Calculations on In<sub>2</sub>SbCl in Pmn2<sub>1</sub>, #31 (uniaxial strain ε = +1% along [010]) with PBE+D3(BJ) yield a computed smallest direct gap of 0.506 eV.